{"formula": "CdHg2ZnTeS3", "sg": "Amm2", "case": "+2.25% shear strain between [010] and [001]", "xc": "GAM", "frequency of the lowest Γ-point optical mode (negative values denote imaginary frequencies) [1/cm]": 21.01}
{"formula": "NbRh2Al3", "sg": "P4/mmm", "case": "-1% biaxial strain parallel to (001)", "xc": "PET-OMat-S (machine-learned potential)", "elastic strain energy [meV/atom]": 2.246, "average in-plane stress (σ_xx + σ_yy)/2 (tensile > 0) [GPa]": -2.470}
{"formula": "CsKLi2Se2", "sg": "P4mm", "xc": "GGA-PBEsol", "C13 [GPa]": 13.37, "C33 [GPa]": 22.78, "C44 [GPa]": 8.41, "Voigt-Reuss-Hill Poisson ratio ν_VRH": 0.251, "speed of sound (longitudinal, polycrystalline) [km/s]": 3.132, "polycrystalline shear wave velocity [km/s]": 1.806}
{"formula": "CaLaPtCu", "sg": "P3m1", "xc": "HSE06", "remark": "without LO-TO splitting", "highest optical phonon frequency at Γ [1/cm]": 191}
{"formula": "Ta2Pb", "sg": "I4/mmm", "case": "-2.4% biaxial strain in the (110) plane", "xc": "LDA", "V/N [Å^3/atom]": 18.5}
{"formula": "Cd4SnSe5", "sg": "I4/mmm", "xc": "GGA-PBEsol", "D(E) averaged from about 0.2 eV below to about 0.2 eV above E_F [states/eV per atom]": 0.173, "Hill shear modulus [GPa]": 29.39, "Young's modulus (Voigt–Reuss–Hill average) [GPa]": 76.96, "C11 [GPa]": 101.8, "C12 [GPa]": 59.15, "C13 [GPa]": 38.77}
{"formula": "Ga3AlPAs3", "sg": "P3m1", "case": "+1% biaxial strain parallel to (0001)", "xc": "PBE0", "calculated energy gap [eV]": 2.17}
{"formula": "NiCu2", "sg": "P-3m1", "case": "+2.25% strain applied along the [11-20] axis", "xc": "r²SCAN", "frequency of the lowest Γ-point optical mode (negative values denote imaginary frequencies) [1/cm]": 104.3}